| crystal | space group | method | remark | result |
|---|---|---|---|---|
| strontium magnesium oxide (Sr3MgO) | Pm-3m, cubic | r²SCAN+rVV10 | the magnetic order is undecided | net magnetization 0.07 μB/atom |
| bilayer CuBiP2Se6 (group 148) | - | r²SCAN+rVV10 | - | normal stiffness per unit area 44.4 GPa/nm; interlayer shear stiffness 14.2 GPa/nm; interlayer distance between facing atomic planes 3.21 Å |
| delafossite PtCoO2(0001)/ferroelectric orthorhombic ZrO2(110) stack, lattice match 2 | - | r²SCAN+rVV10 | this method failed a lab check: work of separation | ideal work of separation (W_sep) 2.97 J/m^2 |
| cubic C(100)/tetragonal BaO2(001) stack | - | r²SCAN+rVV10 | - | ideal work of separation (W_sep) 0.853 J/m^2; shortest nearest-neighbour distance across the interface 2.45 Å |
| orthorhombic GeAsSe(001)/half-Heusler LiZnN(110) junction | - | r²SCAN+rVV10 with HSE06 band edges | - | valence-band edge of GeAsSe above that of LiZnN -1.29 eV; conduction-band edge of GeAsSe above that of LiZnN -0.911 eV |
| 2D heterostructure Mg(OH)2/WSTe | - | r²SCAN+rVV10 with HSE06 band edges | this method failed a lab check: barrier for holes | valence-band edge of WSTe above that of Mg(OH)2 1.09 eV |
| hexagonal WSe2(0001) with a CsCl-type SmRh(111) overlayer | - | r²SCAN+rVV10 with HSE06 band edges | this method failed a lab check: a barrier's change between two metals on one substrate; 4f levels left out | barrier height ΦBn 0.456 eV; barrier height ΦBp 0.959 eV |
| fcc Cu(100)/cubic ZnS(100) stack | - | r²SCAN+rVV10 | - | shortest nearest-neighbour distance across the interface 2.20 Å; dipole potential step across the interface -2.07 eV |
| tetragonal CuAlS2(103)/tetragonal CuInS2(103) junction | - | r²SCAN+rVV10 with HSE06 band edges | - | valence-band edge of CuAlS2 above that of CuInS2 -0.329 eV; conduction-band edge of CuAlS2 above that of CuInS2 1.62 eV |
| hexagonal PtSb(10-10)/hexagonal AgCoO2(10-10) stack | - | r²SCAN+rVV10 | - | shortest nearest-neighbour distance across the interface 2.06 Å; dipole potential step across the interface 0.0703 eV |
| zinc-blende SZn | - | HSE06 | or more | min[E_CB2(k) − E_CB1(k)] for k near the CBM (HSE06) 3 eV |
| monoclinic ZrSe3(001)/hexagonal BN(0001) stack | - | r²SCAN+rVV10 | - | ideal work of separation (W_sep) 0.314 J/m^2; shortest nearest-neighbour distance across the interface 3.50 Å; dipole potential step across the interface 0.177 eV |